First-principles data

Compound & Space group & System & Theory & Remark & Result \\
\hline
monoclinic hafnium oxide & - & Sc-Sn pair (Sc$_{\mathrm{Hf}}$–Sn$_{\mathrm{Hf}}$), charge 0, spin 1/2, about C1 symmetry, nucleus: Sc with 7 O at 2.05 to 2.34 Å, part of the defect, 2.19 Å from the atom with the most spin & DD-PBE0 on HSE06 geometries & - & net spin on the atom (in its Voronoi cell) -0.009 electrons \\
(101)-oriented alpha-cristobalite SiO$_{2}$ with 4.9 Q3 Si-OH surface sites per nm² & - & band of the Si-O stretch of OH bonded to Hf and Si (mixed with the torsion of OH bonded to Si; 2 modes per cell) at the reacting site before the step Hf-O-H* + Hf(NMe2)4 → Hf-O-Hf(NMe2)3* + HNMe2 (earlier: HfCl4 binds at O-H and loses Cl as HCl, then H2O replaces the grafted group's Cl with OH, releasing HCl (three times)), slab model with a cell area of 1.6 nm² & r2SCAN+rVV10 & such values missed their lab check in r2SCAN+rVV10 & harmonic wavenumber (intensity-weighted mean) 843 cm-1; harmonic wavenumber with D in place of H 720 cm-1 \\
Mg-decorated Σ7(321)/[$\bar{1}$11] STGB in bcc-Mo & - & occupying Mo lattice sites, 5.38 solutes per nm² & r²SCAN & the solute changed the boundary's structure & shortest Mg-Mg distance 2.73 Å; shortest Mg-Mo distance 2.78 Å; Bader charge of the Mg solute 1.52 e; expansion normal to the boundary, relative to the clean one 0.11 Å \\
mono-H-terminated Si(100)-(2×1) (one H bonded to each dimer atom) & - & etch step (*Si)SiCl3 + Cl(g) → *Si• + SiCl4(g) (Cl• breaking the last Si-Si back bond; once the site has reacted with 2 HCl), in-plane supercell area: 1.18 nm2 & HSE06-D3(BJ)//r2SCAN+rVV10 with a CCSD(T) cluster correction & not checked against measurements; without the halogen atom's spin-orbit coupling & adsorption energy before reaction (negative if bound) -0.10 eV \\
β-Si$_{3}$N$_{4}$(10$\bar{1}$0), initially bare, with 2 N replaced by 3 O at 3.0 per nm² & - & recoil ejection of Si from the surface, 0 K, 1.32 nm² cell, one trajectory: Si kicked outward along the normal with 22.08 eV, 1 Si-N and 3 Si-O bonds to the surface, 1.04 Å below the topmost atom & r2SCAN molecular dynamics & - & rise of the Si (at 4.48 fs) 0.54 Å; rise of the Si (at 9.55 fs) 1.07 Å; rise of the Si (at 14.19 fs) 1.52 Å; rise of the Si (at 20.14 fs) 2.05 Å; rise of the Si (at 26.73 fs) 2.58 Å; rise of the Si (at 33.18 fs) 3.02 Å \\
adsorbate-free Ta(110) & - & C atom (in CO; bonded to O, and to 3 Ta of the surface) of reacted CO2 (split into CO (on Ta) and O (on Ta)), coverage = 0.81/nm2 & PBEsol ΔSCF on r2SCAN+rVV10 geometries & other products may be lower & core-level C 1s binding energy (from the Fermi level, calibrated to one measured line) 284.15 eV \\
MgZnSe2 & P-4m2 & interstitial Fe, an ordered alloy & DD-RSH-CAM & - & distance from the Fe atom to its nearest neighbour, Se (charge +2) 2.51 Å; distance from the Fe atom to its nearest neighbour, Se (charge +1) 2.40 Å \\
amorphous In-Ga-Zn oxide (In:Ga:Zn = 2:1:3) & - & O atom (of a hydroxyl; neighbours Ga at 2.04 Å (which has 5 O), Zn at 2.17 Å (6 O), In at 2.36 Å (5 O); H at 0.972 Å; 0.97 Å from the defect) at interstitial H (charge +1; as a hydroxyl; nearest metals Ga at 2.5 Å, In at 2.5 Å, Ga at 2.8 Å, Zn at 2.9 Å and In at 2.9 Å), 1 eV broadening, energy scale calibrated to ZnO's measured peak & LAK with a full core hole on r2SCAN geometries & not checked against measurements; a learned potential made the glass & peak cross-section of the O K-edge absorption (1st of 3 peaks) 1.13 Mb; peak cross-section of the O K-edge absorption (2nd of 3 peaks) 1.27 Mb; peak cross-section of the O K-edge absorption (3rd of 3 peaks) 0.65 Mb \\
Nb in place of one Ni atom in the top plane of the Ni-terminated δ-Ni2Si(100) surface & - & axes b < a < c & rev-vdW-DF2 & this method missed its lab check on pure metals & segregation energy (from the like site 4.4 Å deep, negative if this site is favored) 0.26 eV \\
sinoite (disilicon dinitride oxide) & - & Bi dopant on a Si site, overall spin moment 1 μB when the defect charge is 0, 0 μB when it is -1 & HISS & this method missed its lab check & transition level above valence band (0/-1) 2.96 eV; transition level below conduction band (0/-1) 4.47 eV \\
corundum (alumina) & - & C-Zr pair (C$_{\mathrm{O}}$–Zr$_{\mathrm{Al}}$), charge 0, spin 1/2, about C1 symmetry, nucleus: O with 3 Al at 1.84 to 1.98 Å and 1 Zr at 2.08 Å, 4.05 Å from the atom with the most spin & r2SCAN on HSE06 geometries & - & quadrupole coupling eQVzz/h of ¹⁷O 2.27 MHz; net spin on the atom (in its Voronoi cell) 0.030 electrons \\
ruthenium monosilicide (RuSi) & Pm$\bar{3}$m, no. 221 & O-vacancy pair (O$_{\mathrm{i}}$–V$_{\mathrm{Si}}$) & PBEsol & not checked against measurements & formation energy relative to that of O's most stable site (extreme Ru-rich limit, where a native defect costs no energy) 0.17 eV; formation energy relative to that of O's most stable site (extreme Si-rich limit, where a native defect costs no energy) 3.28 eV; formation energy relative to that of O's most stable site (chemical potentials midway between their two extremes) 1.73 eV \\
dissociation of Rh(CH$_{2}$CHCH$_{2}$)(CO)$_{2}$* into Rh(CO)$_{2}$* and CH$_{2}$CHCH$_{2}$* on the Rh(211) surface precovered with CH$_{2}$CHCH$_{2}$ at 1.9 nm⁻² & - & periodic surface cell of 1.07 square nanometres & harmonic transition-state theory on RPBE//rev-vdW-DF2 & the layer rearranges into a higher form than its reference, and a lower one may exist; may be too fast, as any rise to the separated fragments isn't counted & log10 of the forward rate constant in s⁻¹ (200 °C) 12.1; log10 of the forward rate constant in s⁻¹ (300 °C) 12.2; log10 of the forward rate constant in s⁻¹ (400 °C) 12.3; log10 of the reaction probability per collision from the gas (300 °C, if the layer doesn't block it) 0.0 \\
interstitial Mg in amorphous Na$_{2}$Si$_{2}$O$_{5}$ & - & total charge +2, sample mean over the set of cells & HSE06 on r2SCAN geometries & not checked against measurements; a learned potential made the glass; a lower path may be missing & barrier to migrate 10 Å from its lowest site 2.94 eV \\
slab model of the monoclinic Hf$_{0.5}$Zr$_{0.5}$O$_{2}$ (011) surface (P21/c, free-standing, 8 cation layers) & - & layered Hf/Zr ordering, 3 adsorbed HCl per face, 38 Å² surface cell & one-shot HSE06 on r2SCAN+rVV10 orbitals and geometries & not checked against measurements; some molecules are loosely bound and turn easily; sensitive to the arrangement of H & change in ionisation energy from the bare film (from the bulk band edge, mean of both faces) 2.07 eV \\
non-crystalline In-Zn oxide of metal composition In:Zn = 1:5 & - & Zn atom (bonded to 4 O; 2.86 Å from the defect) at interstitial H (charge +1; as a hydroxyl; nearest metals Zn at 2.2 Å, Zn at 2.3 Å, Zn at 2.5 Å, Zn at 2.8 Å and Zn at 2.9 Å) & LAK on r2SCAN geometries & such values missed their lab check; a learned potential made the glass & quadrupole coupling C_Q of ⁶⁷Zn 17.8 MHz \\
monoclinic zirconia & - & Al-Cl pair (Al$_{\mathrm{Zr}}$–Cl$_{\mathrm{O}}$), charge +1, spin 1/2, on the O site with 3 Zr at a mean 2.09 Å, about C1 symmetry, nucleus: Zr with 7 O at 2.01 to 2.41 Å, 2.17 Å from the atom with the most spin & r2SCAN on HSE06 geometries & this charge is never the stable one; the isotropic part is numerically unsure by about 3 MHz; the isotropic part lacks core polarization; in a test radical the isotropic part was over 25% off the all-electron value & isotropic ⁹¹Zr hyperfine coupling a 10.9 MHz \\
zinc-blende GaP & F-43m & Si on Ga's site next to a vacancy of Ga, charge -1, spin 1/2, about C1 symmetry & HSE06 & - & net spin on all the Ga atoms 0.08 electrons; net spin on all the P atoms 0.92 electrons; net spin on all the Si atoms 0.00 electrons \\
BN & F-43m & Mg on B's site next to interstitial H, charge -2, atom: Mg with 1 H at 1.58 Å, 4 N at 1.81 to 1.85 Å and 1 B at 2.26 Å, part of the defect & HSE06 ΔSCF on r2SCAN geometries & such values missed their lab check, which had only other elements; the frozen core may make Mg's shifts 10 to 20% too large & core-level Mg 2p binding-energy shift (relative to Mg on B's site at charge -1) -0.81 eV \\
non-crystalline In-Zn oxide of metal composition In:Zn = 2:1 & - & O atom (bonded to 2 In and 2 Zn; 2.90 Å from the defect) at an O vacancy (charge 0; the missing O was bonded to 4 In; nearest metals In at 1.4 Å, In at 2.0 Å, In at 2.4 Å, In at 2.8 Å and Zn at 3.7 Å) & r²SCAN & not checked against measurements; a learned potential made the glass; with the core hole its sign may differ & initial-state O 1s binding-energy shift (relative to its element's mean in the defect-free film) 0.10 eV; initial-state O 1s binding-energy shift (relative to the same atom without the defect) 0.31 eV \\
bare (010)-oriented β-Ga$_{2}$O$_{3}$ surface & - & surface Ga atom (bonded to 3 O, and to N of the adsorbate; 0.2 Å below the adsorbate-free surface's top heavy atom; one of 3 alike) beside intact adsorbed Hf(NMe2)4, coverage = 0.73/nm2 & HSE06 ΔSCF on r2SCAN+rVV10 geometries & its lab check passed, but had no case like this; the surface is metastable, as it has a lower form; partly dissociated, with a bond stretched by over 18%; a bond of the surface opens & core-level Ga 2p3/2 binding-energy shift (relative to the substrate's own line) -0.16 eV \\
loss of one H atom from adsorbed CH$_{3}$NCH to the Ni(111) surface, leaving CH$_{3}$NC* and H* & - & - & RPBE//rev-vdW-DF2 & - & activation barrier from the adsorbed reactant 0.69 eV \\
rock-salt magnesium oxide & - & Ga-vacancy pair (Ga$_{\mathrm{Mg}}$–V$_{\mathrm{Mg}}$), charge +1, spin 1, about C2v symmetry, nucleus: O with 6 Mg at 2.08 to 2.14 Å, 2.95 Å from the atom with the most spin, mean of 4 alike & DD-PBE0 on HSE06 geometries & - & isotropic ¹⁷O hyperfine coupling a -1.15 MHz; axial ¹⁷O hyperfine coupling b (A∥ = a + 2b) -1.97 MHz; quadrupole coupling eQVzz/h of ¹⁷O -0.58 MHz; net spin on the atom (in its Voronoi cell) 0.020 electrons \\
Si dangling bond back-bonded to three Si atoms near the Al$_{2}$O$_{3}$/Si(001) interface & - & 0.5 Å into the Si from interface 2, the lower (001) face of Si against Al2O3, total charge 0, reaction: Si-F + H2O → Si-OH + HF & HSE06 & one path at one site in one model; an end point may not be fully relaxed; not checked against measurements & energy of the initial state relative to the neutral passivated site alone and H2O in the gas -0.16 eV \\
IrF$_{6}$* → IrF$_{5}$* + F* on Ir(111) precovered with 4.8 C$_{2}$H$_{5}$/nm² & - & periodic surface cell of 1.03 square nanometres & optB88-vdW//rev-vdW-DF2 & the same calculation in rev-vdW-DF2 missed its lab check on clean surfaces' barriers & activation barrier from the adsorbed reactant 0.68 eV; energy of the transition state relative to the gas-phase reactant -1.82 eV; energy of the transition state less that on the clean surface, both relative to the gas 0.52 eV \\
hexagonal lanthanum oxide & - & N dopant on an O site, overall spin moment 0 μB when the defect charge is +5, 1 μB when it is +4 & HSE06 & an unsure charge correction & transition level above valence band (+5/+4) 1.06 eV; transition level below conduction band (+5/+4) 4.17 eV \\
the second transition state in the aqueous cleavage of the In-As bond of In(OH)2(H2O)-AsH2 (a cluster model of InAs) by acid hydrolysis with H3O⁺ & - & 4 further explicit waters, etchant at 1 mol/L, hydrolysis; at this point: In-As breaks & ωB97M-V/SMD//B3LYP-D4 & - & In-As Wiberg bond order (bond to the leaving group) 0.23; intrinsic atomic orbital charge on the central In 1.52 e; intrinsic atomic orbital charge on the leaving As 0.19 e \\
bare, unpassivated (001) surface of the C54 polymorph of TiSi$_{2}$ & - & surface Ti atom (bonded to 8 Si, and to Cl and W of the adsorbate; level with the adsorbate-free surface's top heavy atom; one of 2 alike) beside intact adsorbed WCl5, coverage = 0.64/nm2 & PBEsol ΔSCF on r2SCAN+rVV10 geometries & its lab check passed, but had no case like this; the thin slab distorts; the surface is metastable, as it has a lower form; at best metastable, as a reacted form is lower & core-level Ti 2p3/2 binding-energy shift (relative to the substrate's own line) 0.62 eV \\
Zn_2 cluster on the clean GaN(10$\bar{1}$0) surface & - & unreacted adsorbed state & r2SCAN+rVV10 & this method missed its lab check & energy of the heaped or upright form less the flat-lying form 0.61 eV \\
Si$_{2}$H$_{6}$* → SiH$_{3}$SiH$_{2}$* + H* on NiSi(111) (Ni/Si-terminated) with 0.6 nm⁻² of preadsorbed 1,4-diisopropyl-1,4-diazabutadiene & - & 1.54 nm² cell, iPr-dad: 1,4-diisopropyl-1,4-diazabutadiene & r2SCAN+rVV10//rev-vdW-DF2 & not checked against measurements; an adsorbed state may be short-lived & reaction energy (each species adsorbed separately) -1.39 eV \\
wurtzite GaN with Zn on 16.7% of the cation sites and Hf on 16.7% of the cation sites & - & (0001) film at +2% biaxial strain, one quasi-random Ga32Zn8Hf8N48 cell, lowest unconstrained path found for polarization reversal in 48 formula units & LDA & not checked against measurements & switching barrier 80.5 meV per formula unit \\
gaseous GeMe3Br & - & name: bromotrimethylgermane & binary-encounter-Bethe (BEB) theory on G0W0 levels//ωB97X-D3(BJ) & not checked against measurements & electron-impact ionization rate coefficient (Maxwellian electrons, kT = 2 eV) 4.8e-16 m³/s; electron-impact ionization rate coefficient (Maxwellian electrons, kT = 3 eV) 4e-15 m³/s; electron-impact ionization rate coefficient (Maxwellian electrons, kT = 5 eV) 2.6e-14 m³/s; electron-impact ionization rate coefficient (Maxwellian electrons, kT = 10 eV) 1.3e-13 m³/s \\